Computed values

compound  system  theory  remark  ΔBE_initial(Hf 4f7/2) vs. substrate peak [eV]
bare monoclinic-phase HfO₂ (001) substrate  surface Hf atom (bonded to 6 O, and to O of the adsorbate; 1.2 Å below the adsorbate-free surface's top heavy atom) beside intact adsorbed CoCp(CO)2, surface coverage 0.95 nm⁻²  r2SCAN ΔSCF on r2SCAN+rVV10 geometries  its lab check passed, but had no case like this; the surface is metastable, as it has a lower form; a bond of the surface opens; less sure for a transition metal in a compound  -0.19